First-principles data

1. amorphous InGaZnO4, O atom (bonded to 1 Ga and 2 Zn; 2.44 Å from the defect) at interstitial H (charge -1; as a hydroxyl; nearest metals Zn at 2.4 Å, Zn at 2.5 Å, Ga at 2.5 Å, Ga at 2.5 Å and In at 2.8 Å): LAK on r2SCAN geometries (remark: such values missed their lab check; a learned potential made the glass; metals trap two of the electrons, and in HSE06 such forms are almost never as stable as charge +1; the sign means little, as η is near 1) C_Q (e²qQ/h) of ¹⁷O -4.09 MHz